Computed values

Calculations on a surface Ti atom (bonded to 6 Si, and to O of the adsorbate; level with the adsorbate-free surface's top heavy atom) beside reacted SOCl2 (split into S (on Si and Ti), O (on Si and Ti) and 2 × Cl (on Ti)) on TiSi2(001) (Strukturbericht C54, clean surface) (coverage 0.64 per nm²) with r2SCAN+rVV10 (remark: the thin slab distorts; the surface is metastable, as it has a lower form; other products may be lower) yield a shortest Ti-Si bond distance of 2.56 angstrom, a maximum Ti–Si bond length of 3.07 angstrom and a length of the Ti-O bond to the adsorbed species of 1.88 angstrom.